{"compound": "TaVO₅", "space_group": "#62", "system": "Pb replacing vanadium, 1 out of 4", "method": "PBEsol", "net spin moment of the cell [μB]": 1, "largest spin moment on one atom [μB]": 0.434}